Calculated properties

At the DFT (PBE) level, BiNO2Sr in I4/mcm, #140 (remark: doubtful) shows a density of states within about 0.2 eV of the Fermi level of 0.387 states/eV per atom.